DFT-LDA run on Co3Ni2 (space group R-3m, #166), (10-11) surface plane, 8.5-Å-thick slab finished: net magnetic moment = 1.26 μB per atom
GGA-PBEsol run on ScFeSi, (100) film, ~10 Å thick, indexed on the ordered crystal's axes, outermost Fe replaced by Co finished: net magnetic moment = 0.04 μB per atom
GGA-PBEsol run on Ti4CrAlC2 (space group P-6m2), (11-20) surface, 7.5 Å film finished: net magnetic moment = 0.03 μB per atom
r²SCAN run on Mn2FePdNi2 (space group P4mm) finished: net magnetic moment = 2.15 μB per atom
HISS run on CuS2C2O6F6 (space group P-1, #2) finished: net magnetic moment = 0.06 μB per atom
DFT-LDA run on trivanadium tetrasulfide (V3S4) (space group C2/m, #12), (010) surface plane, 7.9-Å-thick slab (remark: not the ground state) finished: net magnetic moment = 0.46 μB per atom
r²SCAN run on Rh4Co (space group R-3m, #166), (11-20) surface plane, 7.9-Å-thick slab finished: net magnetic moment = 0.61 μB per atom
HSE run on MnFeCoNi (space group I-4m2, #119) finished: net magnetic moment = 2.26 μB per atom [measured: MnFeCoNi (fcc, Fm-3m): saturation moment per atom 0.19 μB (as-cast, not at 0 K)]
GGA-PBEsol run on WFe5Al4 (space group P4/mmm, #123), (110) surface plane, 8.1-Å-thick slab finished: net magnetic moment = 0.44 μB per atom
GGA-PBEsol run on Ni4Pt4Cu (space group I4/mmm) finished: net magnetic moment = 0.44 μB per atom
r²SCAN run on Mn2FeB2 (space group P4/mbm, #127), (101) surface plane, 5.1-Å-thick slab finished: net magnetic moment = 1.53 μB per atom
r2SCAN+rVV10 run on Ta2NbVN4 (space group P-6m2, #187), (11-20) surface plane, 5.8-Å-thick slab finished: net magnetic moment = 0.05 μB per atom
PBEsol+SOC run on CaCoMnGe2 (space group I-4m2, #119) finished: net magnetic moment = 0.47 μB per atom
vdW-DF-C09 run on Cs2VF4 (space group I4/mmm, #139), (001) surface plane, 14.6-Å-thick slab (remark: not the ground state) finished: net magnetic moment = 0.43 μB per atom
HSE12s run on Co2GaGe (space group Fm-3m) finished: net magnetic moment = 0.55 μB per atom
rVV10 run on VSn4Se10 (space group C2/m, #12), sheet, 2 monolayers (remark: doubtful: the cells may differ in a second way, such as a distortion that only some of them made, so their differences needn't come from the stated change) finished: net magnetic moment = 0.03 μB per atom